compound, space group, case, method, remark, result
SnPbSSe, R3m, uniaxial strain ε = -0.8% along [1-100], DFT (PBEsol), -, elastic strain energy 0.313 meV/atom; uniaxial normal stress (compression negative) -0.479 GPa
ordered Ta0.5Nb0.5As0.5P0.5, Pc, biaxially strained by +1.5% in the (010) plane, SOGGA, -, elastic strain energy 9.780 meV/atom; mean in-plane stress (negative in compression) 6.483 GPa
Cu2InAlS4, I-42m, "-4.5% uniaxial strain along [001], other dimensions held", PET-OMAD-S (machine-learned potential), -, elastic strain energy 12.65 meV/atom; uniaxial normal stress (compression negative) -4.800 GPa
cubic MgRbCl3, -, biaxially strained by -1% in the (110) plane, PBEsol+D3, -, elastic strain energy 1.508 meV/atom; mean in-plane stress (negative in compression) -0.814 GPa
SnMg3SrN4, Cm, biaxially strained by +0.75% in the (001) plane, DFT (PBEsol), -, elastic strain energy 0.708 meV/atom; mean in-plane stress (negative in compression) 1.047 GPa
baddeleyite-type TiO2, P21/c, +4.5% shear strain between [100] and [010], PET-OMat-S (machine-learned potential), -, elastic strain energy 6.224 meV/atom; τ 4.452 GPa
GeTe2, Fdd2, -3% biaxial strain in the (001) plane, DFT (r2SCAN), -, elastic strain energy 7.611 meV/atom; mean in-plane stress (negative in compression) -1.053 GPa
Al2O3, R3m, "+3% biaxial strain in the (0001) plane, other dimensions held", DFT (r2SCAN), -, elastic strain energy 29.55 meV/atom; mean in-plane stress (negative in compression) 16.86 GPa
Pb4SnSeTe4, C2/m, uniaxial strain ε = -1% along [001], DFT (PBEsol), -, elastic strain energy 0.413 meV/atom; uniaxial normal stress (compression negative) -0.411 GPa
delafossite InCuO2, -, +1.5% axial strain along [11-20] at fixed cross-section, DFT (PBEsol), -, elastic strain energy 1.657 meV/atom; uniaxial normal stress (compression negative) 2.560 GPa
zinc-blende InP, -, biaxially strained by -1.5% in the (110) plane, DFT (r2SCAN), -, elastic strain energy 5.008 meV/atom; mean in-plane stress (negative in compression) -2.070 GPa
Pb4SnSe2Te3, R3m, -4.5% biaxial strain in the (0001) plane, DFT (PBEsol), -, elastic strain energy 26.43 meV/atom; mean in-plane stress (negative in compression) -2.974 GPa
MoScN3, Ama2, biaxially strained by +3% in the (100) plane, DFT (PBEsol), -, elastic strain energy 12.76 meV/atom; mean in-plane stress (negative in compression) 4.838 GPa
W2SrO6, C2/m, biaxially strained by -1% in the (001) plane, DFT (PBEsol), -, elastic strain energy 2.577 meV/atom; mean in-plane stress (negative in compression) -2.962 GPa
B3 BeTe, -, biaxially strained by -1.2% in the (110) plane, WC, -, elastic strain energy 2.831 meV/atom; mean in-plane stress (negative in compression) -1.667 GPa
Pt, Fm-3m, +2% uniaxial strain along [001], GFN1-xTB (tight binding), -, elastic strain energy 0.688 meV/atom; uniaxial normal stress (compression negative) 0.718 GPa
InGaZnO4, R3m, "-3% biaxial strain in the (11-20) plane, other dimensions held", MACE-MPA-0 (machine-learned potential), -, elastic strain energy 24.57 meV/atom; mean in-plane stress (negative in compression) -11.44 GPa
In2S, Cmcm, biaxially strained by -1.5% in the (001) plane, DFT (r2SCAN), doubtful, elastic strain energy 4.928 meV/atom
As4S3O, P1, biaxially strained by -3% in the (001) plane, r²SCAN+D3(BJ), -, elastic strain energy 11.38 meV/atom; mean in-plane stress (negative in compression) -2.837 GPa
thortveitite-type Sc2Ge2O7, -, biaxially strained by +1.5% in the (100) plane, rigid-ion Morse (force field), -, elastic strain energy 4.554 meV/atom; mean in-plane stress (negative in compression) 3.831 GPa
Zn5S3Te2, C2, -1.5% uniaxial strain along [010], DFT (r2SCAN), -, elastic strain energy 0.829 meV/atom; uniaxial normal stress (compression negative) -0.763 GPa
ScTe, P6_3/mmc, biaxially strained by +0.8% in the (0001) plane, PET-OMat-S (machine-learned potential), -, elastic strain energy 0.754 meV/atom; mean in-plane stress (negative in compression) 0.585 GPa
CdSe, P4_2/mnm, strained +1.2% in shear between [110] and [001], SCAN, -, elastic strain energy -0.365 meV/atom; τ 0.134 GPa
ordered Mg0.4Cd0.6S0.6Te0.4, R3m, +1.6% axial strain along [11-20] at fixed cross-section, DFT (PBEsol), -, elastic strain energy 1.603 meV/atom; uniaxial normal stress (compression negative) 1.153 GPa